LDA gives a V<sub>H</sub><sup>0</sup> center in HgC<sub>4</sub>N<sub>2</sub>H<sub>4</sub>Br<sub>2</sub> in C2/m (26-atom cell) a total spin moment m<sub>s</sub> of the cell of 1 Bohr magnetons and a maximum atom-resolved spin moment of 0.736 Bohr magnetons.

HSE12 gives a Cu<sub>Ag</sub> center in AgMnSnSe<sub>4</sub> in Imma (1 in 4) a total spin moment m<sub>s</sub> of the cell of 15.02 Bohr magnetons and a maximum atom-resolved spin moment of 4.042 Bohr magnetons.

r2SCAN+D4 gives a neutral Ga-on-As antisite (site 2 of 4) in GaAl2As2Sb in P1 (48-atom cell) (remark: doubtful: the moment doesn't fit the electron count, so bands are partly filled on this k-mesh) a total spin moment m<sub>s</sub> of the cell of 0.522 Bohr magnetons and a maximum atom-resolved spin moment of 0.079 Bohr magnetons.

PBEsol gives a Pb<sub>Sc</sub> center in zircon ScVO<sub>4</sub> (1 in 6) (remark: doubtful) a total spin moment m<sub>s</sub> of the cell of 0.327 Bohr magnetons and a maximum atom-resolved spin moment of 0.064 Bohr magnetons.

r2SCAN+D3(BJ) predicts that a Se<sub>Ga</sub><sup>0</sup> center (next to 1 Ga and 3 Se) in Ga<sub>2</sub>SeS in R3m (28-atom cell) has a total spin moment m<sub>s</sub> of the cell of 3 Bohr magnetons and a maximum atom-resolved spin moment of 0.594 Bohr magnetons.

PBEsol predicts that a Cu<sub>i</sub><sup>0</sup> center in RbCu<sub>2</sub>Br<sub>3</sub> in Cmcm (24-atom cell) (remark: doubtful: the moment doesn't fit the electron count, so bands are partly filled on this k-mesh) has a total spin moment m<sub>s</sub> of the cell of 0.789 Bohr magnetons and a maximum atom-resolved spin moment of 0.145 Bohr magnetons.

rev-vdW-DF2+SOC predicts that La substituting for Np in NpAl3 in Pm-3m (1 in 8) (remark: doubtful: the moment doesn't fit the electron count, so bands are partly filled on this k-mesh) has a total spin moment m<sub>s</sub> of the cell of 4.119 Bohr magnetons, a maximum atom-resolved spin moment of 3.378 Bohr magnetons and a maximum on-site orbital magnetic moment (absolute value) of 2.615 Bohr magnetons.

TASK gives a Cl<sub>S</sub> center (next to 4 Cd) in CdZnSSe in P3m1 (25% Cl) (remark: doubtful) a total spin moment m<sub>s</sub> of the cell of 0.156 Bohr magnetons and a maximum atom-resolved spin moment of 0.031 Bohr magnetons.

r2SCAN+rVV10 predicts that a H<sub>i</sub><sup>0</sup> center in Cs<sub>2</sub>CuMnCl<sub>6</sub> in I4/mmm (30-atom cell) has a total spin moment m<sub>s</sub> of the cell of 13 Bohr magnetons and a maximum atom-resolved spin moment of 4.371 Bohr magnetons.

r2SCAN predicts that an As<sub>Se</sub> center (next to 1 Mg and 3 Zn) in Mg<sub>3</sub>Cd<sub>2</sub>ZnSe<sub>6</sub> in P3m1 (1 in 24) has a total spin moment m<sub>s</sub> of the cell of 1 Bohr magnetons and a maximum atom-resolved spin moment of 0.367 Bohr magnetons.

HLE17 gives a Bi<sub>Te</sub> center (site 1 of 2) in BaIn<sub>2</sub>Te<sub>4</sub> in Cccm (1 in 16) a total spin moment m<sub>s</sub> of the cell of 1 Bohr magnetons and a maximum atom-resolved spin moment of 0.443 Bohr magnetons.

PBEsol+SOC predicts that Hf substituting for Al in monoclinic AlNbO4 in C2/m (25% Hf) (remark: doubtful: the moment doesn't fit the electron count, so bands are partly filled on this k-mesh) has a total spin moment m<sub>s</sub> of the cell of 0.749 Bohr magnetons, a maximum atom-resolved spin moment of 0.412 Bohr magnetons and a maximum on-site orbital magnetic moment (absolute value) of 0.033 Bohr magnetons.

LDA predicts that a Sb<sub>Zr</sub> center in m-ZrO<sub>2</sub> (1 in 16) has a total spin moment m<sub>s</sub> of the cell of 0.998 Bohr magnetons and a maximum atom-resolved spin moment of 0.267 Bohr magnetons.

LDA predicts that a Pt<sub>Ta</sub> center in Ta<sub>2</sub>O<sub>5</sub> in Pmmn (25% Pt) (remark: doubtful) has a total spin moment m<sub>s</sub> of the cell of 0.260 Bohr magnetons and a maximum atom-resolved spin moment of 0.105 Bohr magnetons.

r2SCAN predicts that a neutral As vacancy (site 7 of 8) in In7AlAs8 in R3m (48-atom cell) (remark: doubtful) has a total spin moment m<sub>s</sub> of the cell of 0.986 Bohr magnetons.

LAK gives a Zr<sub>Mo</sub> center in SrMoO<sub>4</sub> in C2/c (1 in 4) a total spin moment m<sub>s</sub> of the cell of 2 Bohr magnetons and a maximum atom-resolved spin moment of 0.680 Bohr magnetons.

PBEsol gives a Sb<sub>S</sub> center (site 3 of 8) in Mg<sub>2</sub>HgZn<sub>5</sub>S<sub>8</sub> in P3m1 (1 in 24) (remark: doubtful: the moment doesn't fit the electron count, so bands are partly filled on this k-mesh) a total spin moment m<sub>s</sub> of the cell of 0.714 Bohr magnetons and a maximum atom-resolved spin moment of 0.176 Bohr magnetons.

PBEsol gives Ti substituting for Al in BiAlO3 in P4mm (1 in 8) (remark: doubtful) a total spin moment m<sub>s</sub> of the cell of 0.407 Bohr magnetons and a maximum atom-resolved spin moment of 0.211 Bohr magnetons.

r2SCAN predicts that a Ge<sub>P</sub> center (site 4 of 5) in In<sub>5</sub>GaP<sub>5</sub>As in P3m1 (1 in 20) (remark: doubtful: the moment doesn't fit the electron count, so bands are partly filled on this k-mesh) has a total spin moment m<sub>s</sub> of the cell of 0.556 Bohr magnetons and a maximum atom-resolved spin moment of 0.118 Bohr magnetons.

r2SCAN gives a Se<sub>Cl</sub> center (next to 2 Mn) in Fr<sub>2</sub>MnCl<sub>4</sub> in I4/mmm (1 in 16) (remark: doubtful) a total spin moment m<sub>s</sub> of the cell of 0.000 Bohr magnetons and a maximum atom-resolved spin moment of 4.467 Bohr magnetons.

HSE06 predicts that an O<sub>N</sub> center in Ba<sub>4</sub>N<sub>2</sub>FBr in R-3m (1 in 8) (remark: doubtful) has a total spin moment m<sub>s</sub> of the cell of 0.250 Bohr magnetons and a maximum atom-resolved spin moment of 0.009 Bohr magnetons.

mBEEF predicts that Ta substituting for Ti in AgCrTiS4 in I212121 (1 in 4) (remark: doubtful: the moment doesn't fit the electron count, so bands are partly filled on this k-mesh) has a total spin moment m<sub>s</sub> of the cell of 12.77 Bohr magnetons and a maximum atom-resolved spin moment of 3.074 Bohr magnetons.

r2SCAN gives a Hf<sub>Ta</sub> center in Mg<sub>4</sub>AlTaO<sub>8</sub> in F-43m (1 in 4) a total spin moment m<sub>s</sub> of the cell of 1 Bohr magnetons and a maximum atom-resolved spin moment of 0.055 Bohr magnetons.

N12 predicts that a Pt<sub>Au</sub> center in NiAu<sub>2</sub> in I4/mmm (1 in 18) (remark: doubtful) has a total spin moment m<sub>s</sub> of the cell of 0.011 Bohr magnetons.

r2SCAN gives a Fe<sub>Ni</sub> center in Y<sub>2</sub>NiGe<sub>3</sub> in P6/mmm (1 in 4) (remark: doubtful) a total spin moment m<sub>s</sub> of the cell of 1.936 Bohr magnetons.

HISS predicts that a Cr<sub>Mn</sub> center in MnPtNi<sub>2</sub>N in P4/mmm (1 in 8) (remark: doubtful) has a total spin moment m<sub>s</sub> of the cell of 7.843 Bohr magnetons.

PBEsol predicts that a V_F^{0} center (12-fold site) in F6Na2U in P-3, trigonal (cell size N_atoms = 36) has a total spin moment m<sub>s</sub> of the cell of 9 Bohr magnetons and a maximum atom-resolved spin moment of 1.902 Bohr magnetons.

LDA gives a W<sub>Te</sub> center in alpha-TeO<sub>2</sub> in P4<sub>1</sub>2<sub>1</sub>2 (1 in 8) a total spin moment m<sub>s</sub> of the cell of 2 Bohr magnetons and a maximum atom-resolved spin moment of 1.416 Bohr magnetons.

PBEsol predicts that Cd substituting for V in CaV2O5 in P21/m (1 in 8) (remark: doubtful: it relaxed to a cell whose proportions differ from the given one's by over 8%) has a total spin moment m<sub>s</sub> of the cell of 2.484 Bohr magnetons and a maximum atom-resolved spin moment of 0.675 Bohr magnetons.

r2SCAN gives a Zn<sub>Al</sub> center in Sr<sub>2</sub>AlNbO<sub>6</sub> in Fm-3m (1 in 4) (remark: doubtful) a total spin moment m<sub>s</sub> of the cell of 1 Bohr magnetons.

r2SCAN+rVV10 predicts that a Fe<sub>i</sub><sup>0</sup> center in Fr<sub>2</sub>NaFeCl<sub>6</sub> in Fm-3m (30-atom cell) has a total spin moment m<sub>s</sub> of the cell of 17 Bohr magnetons and a maximum atom-resolved spin moment of 3.899 Bohr magnetons.

rMS-RPBEl predicts that a Ga<sub>Mg</sub> center in BaMg<sub>2</sub>FeH<sub>8</sub> in P-3m1 (1 in 6) (remark: doubtful: the moment doesn't fit the electron count, so bands are partly filled on this k-mesh) has a total spin moment m<sub>s</sub> of the cell of 0.502 Bohr magnetons and a maximum atom-resolved spin moment of 0.081 Bohr magnetons.